First-principles data

formula & space group & system & theory & remark & result \\
\hline
Sb2SSeTe & - & Pb_Sb center (site 4 of 6) in a sheet, 1 out of 18 & r2SCAN meta-GGA & doubtful: the cells may differ in a second way, such as a distortion that only some of them made, so their differences needn't come from the stated change & work function Φ 5.76 eV \\
YScB4 & P6/mmm & neutral C interstitial, 24-atom cell & DFT (PBEsol) & - & density of electronic states g(E) within roughly 0.4 eV on either side of the Fermi level 0.286 states/eV per atom \\
LaIrPtSi2 (100) surface & P4/nmm, #129 & 4.2 Å thick film & vdW-DF-cx & doubtful: it includes the strain energy of another functional's geometry & surface formation energy 1.93 J m-2 \\
Fe5Rh (100) surface & C2/m, #12 & 4.3 Å thick film & r2SCAN meta-GGA & - & average nearest-neighbor distance 2.440 Å; vertical distance between the film's topmost and bottommost nuclei 2.823 Å; smallest interatomic separation 2.413 Å \\